First-principles data

bare Mo(110), surface Mo atom (bonded to H and 10 Mo, and to C of the adsorbate; level with the adsorbate-free surface's top heavy atom; one of 2 alike) beside the adsorbed product of the step NMe2* → MeN=CH2* + H* (earlier: NMe2 is adsorbed alone), coverage 0.89 per nm²
functional: r2SCAN on r2SCAN+rVV10 geometries
remark: the product may have lower forms
ground-state q_Bader(Mo): 0.15 e
net Bader charge of the core-ionized molybdenum atom, core-hole charge included: -0.29 e
highest minus lowest initial-state Mo 3d5/2 core-level shift (CLS) among like atoms: 0.12 eV